First-principles data

| Crystal | System | Functional | Remark | Reaction energy without zero-point or thermal corrections [eV] | ΔG_rxn (200 °C, each gas at 1 bar) [eV] | ΔG_rxn (300 °C, each gas at 1 bar) [eV] | ΔG_rxn (400 °C, each gas at 1 bar) [eV] |
|---|---|---|---|---|---|---|---|
| balanced reaction Mo(PF₃)₆(g) + 18 H₂O(g) ⟶ Mo(s) + 18 HF(g) + 6 PH₃(g) + 9 O₂(g) | - | rev-vdW-DF2 | this method missed its lab check, putting depositions too far uphill | 55.11 | 42.89 | 40.81 | 38.74 |
| reaction Ru(CH2CHCHCH2)(PhEt)(g) + 13/2 HCHO(g) → Ru(s) + 6 C2H2(g) + 13/2 CO(g) + 17/2 H2(g) | PhEt: ethylbenzene | rev-vdW-DF2 | this method missed its lab check, putting depositions too far uphill | 16.64 | 5.40 | 3.48 | 1.55 |